Simulation summary

[r²SCAN] 4H-SiC (P63mc) with Mg on 1.56% of the Si sites (7.6×10²⁰ cm⁻³), periodic array of neutral dopants, site beside 4 C (quasi-cubic), at the undoped r2SCAN lattice, site symmetry 3m, no spin-orbit coupling (remark: not checked against measurements; another form is close in energy, and other methods may prefer it): mag. moment/dopant = 2 μ_B, spin magnetic moment at the Mg site = 0.05 μ_B, magnetic moment μNN on the neighbors of Mg = 0.67 μ_B
[LAK on r²SCAN+rVV10 geometries] 2H-MoTe2 (P63/mmc) with F on 6.25% of the Te sites (1.6×10²¹ cm⁻³), bulk layered crystal, periodic array of neutral dopants, at the undoped r2SCAN+rVV10 lattice, site symmetry 3m, no spin-orbit coupling (remark: not checked against measurements; another form is close in energy, and other methods may prefer it): mag. moment/dopant = 1 μ_B, spin magnetic moment at the F site = 0.00 μ_B, magnetic moment μNN on the neighbors of F = 0.97 μ_B
[LAK on r²SCAN+rVV10 geometries] 2H-phase WSe2 (P63/mmc) with 4.17% Ti-for-W substitution (dopant concentration 6.7×10²⁰ cm⁻³), bulk layered crystal, periodic array of neutral dopants, at the undoped r2SCAN+rVV10 lattice, no spin-orbit coupling (remark: not checked against measurements; its carriers are neither clearly free nor bound): mag. moment/dopant = 1.37 μ_B, spin magnetic moment at the Ti site = 0.17 μ_B, magnetic moment μNN on the neighbors of Ti = 0.02 μ_B
[HSE06 on r²SCAN+rVV10 geometries] 2H-WSe2:V (P63/mmc, 12.5% W-site substitution, [V] = 2.0×10²¹ cm⁻³), bulk layered crystal, periodic array of neutral dopants, at the undoped r2SCAN+rVV10 lattice, no spin-orbit coupling (remark: not checked against measurements): mag. moment/dopant = 1 μ_B, spin magnetic moment at the V site = 1.09 μ_B, magnetic moment μNN on the neighbors of V = -0.22 μ_B